PBEsol+D3(BJ) gives Cd5Se4Te (I-4m2, #119) an energy of formation of -0.43 eV/atom.